Calculated properties

Nb-for-Ta substitution in amorphous Ni50Ta50, site average | DFT (r2SCAN) (remark: not checked against measurements; a learned potential made the glass; only 1 site gave a value; sites were chosen for an easy hop of the host's atom) | attractive interaction energy with a neighbouring Ta vacancy (negative if repulsive) -0.06 eV | energy barrier for hopping into an adjacent Ta vacancy 0.08 eV
Sn-for-Ta substitution in amorphous Ta39Al14N47, site average | RPBE on r²SCAN geometries (remark: not checked against measurements; a learned potential made the glass; some hops don't start from their lowest state; sites were chosen for an easy hop of the host's atom) | attractive interaction energy with a neighbouring Ta vacancy (negative if repulsive) 0.08 eV | energy barrier for hopping into an adjacent Ta vacancy 0.55 eV | vacancy-assisted diffusion activation energy measured from the Ta self-diffusion value (difference of migration barriers, less the binding to the vacancy) -0.97 eV